Calculated properties

We ran WC on the (100) face of InGaTe3 [C2] (6.4 Å thin film) and found that its calculated bandgap energy is 0.6 eV.

When TiMo2Ga2 [P4/mbm] is calculated with GGA-PBEsol, the elastic stiffness constant C33 is 320.9 GPa, the elastic stiffness constant C44 is 138.0 GPa, the Poisson's ratio from the Hill-averaged bulk and shear moduli is 0.259, the aggregate compressional wave velocity VP is 6.364 km s⁻¹, the S-wave velocity of the polycrystalline material is 3.628 km s⁻¹ and the elastic Debye temperature θD is 486.1 K.

When zinc substituting for niobium (Zn_Nb) in Cu3Nb2O8 [P-1] (1 of 4 replaced) is calculated with vdW-DF2 (remark: not the ground state), the total magnetization of the cell is 2.999 Bohr magnetons and the maximum spin magnetic moment on a single atom is 0.571 Bohr magnetons.

When a neutral mercury-site vacancy (V_Hg) in Cd2HgZnSe4 [Amm2] (relative to the pure elements, supercell of 32 atoms) is calculated with mBEEF (remark: doubtful: it includes the strain energy of another functional's geometry), the defect formation energy is 2.3 eV.

We ran DFT-LDA on ScSiSe3 [R-3] (remark: doubtful: it includes the strain energy of another functional's geometry) and found that its ΔEf is -1.1 eV atom⁻¹.

We ran r²SCAN on Heusler ZrPd2In and found that its electronic DOS in a window of about ±0.2 eV centered on the Fermi energy is 0.637 states/eV per atom and its average band velocity magnitude at EF is 4.358 10⁵ m/s.

We ran r²SCAN on a neutral aluminum-site vacancy (V_Al) (site 2 of 3) in GaAl3PSb3 [R3m] (32-site supercell) and found that its electronic DOS in a window of about ±0.4 eV centered on the Fermi energy is 0.238 states/eV per atom.

We ran WC on the (001) surface of In2Al [C2/c] (13.3 Å film) and found that its calculated bandgap energy is 0.0 eV.

When Co6LiZnGa4 [I4/mmm] is calculated with DFT-LDA, the mean atomic volume is 11 Å³/atom.

We ran DFT-LDA on platinum substituting for ruthenium (Pt_Ru) in LaYRu4 [F-43m] (1 of 16 replaced) (remark: doubtful: it includes the strain energy of another functional's geometry) and found that its ΔE_sub is -1.7 eV.

When the (100) face of BaPtGa3 [I4mm] (6.7 Å thin film) is calculated with r²SCAN+D3(BJ)+SOC (remark: doubtful: it includes the strain energy of another functional's geometry), the surface formation energy is 1.1 J/m2.

When HfAl3 [Fmmm] is calculated with GGA-PBEsol, the electronic DOS in a window of about ±0.4 eV centered on the Fermi energy is 0.349 states/eV per atom.